the reaction SiH2Cl2* → SiH2Cl* + Cl* on Si/Ti-terminated C54-TiSi2(131) (axes a < b < c)
functional: rev-vdW-DF2
remark: this method missed its lab check; it probably has a faster way to split
forward activation barrier from the adsorbed reactant: 0.36 eV
transition-state energy relative to the gas-phase reactant: -1.29 eV